Calculated properties

SiH3SiHSiH3 on Ru/Si-terminated RuSi(110) (CsCl type) with 12.3 F/nm² precoverage, 0.97 nm² cell | rev-vdW-DF2 (remark: the surface itself rearranges; the layer rearranges into a lower form than its reference; an adsorbed state may be short-lived; the layer has a lower arrangement that the search missed; may include a further rebuilding of the surface) | shortest bond from adsorbate Si to surface Ru: 2.47 Å | shortest bond from adsorbate H to surface Ru: 1.70 Å | longest Si-H bond length within the adsorbate: 1.78 Å | longest Si-Si bond length within the adsorbate: 2.40 Å